DFT results

| Compound | Symmetry | Method | Remark | Heat of formation [eV/atom] |
|---|---|---|---|---|
| TiPdGe | Pnma, orthorhombic | OFR2 | doubtful: it includes the strain energy of another functional's geometry | -0.72 |
| Y2Ir4InGe3 | P-4m2, tetragonal | r2SCAN | - | -0.75 |
| Ti3Mo5 | Im-3m, cubic | HSE06 | doubtful: it includes the strain energy of another functional's geometry | 0.00 |
| Cd4SnSe2Te3 | R-3m, rhombohedral | r2SCAN | - | -0.45 |
| Ag6ZnGa | P-6m2 | HSE06 | doubtful: it includes the strain energy of another functional's geometry | -0.02 |
| CrAs2 | Cmc21, orthorhombic | PET-OMat-S (machine-learned potential) | - | -0.07 |
| SrPtCu4 | P-6m2, hexagonal | HSE06 | doubtful: it includes the strain energy of another functional's geometry | -0.26 |
| C10H12N4O5Se | P1, triclinic | r2SCAN+D3(BJ) | - | -0.39 |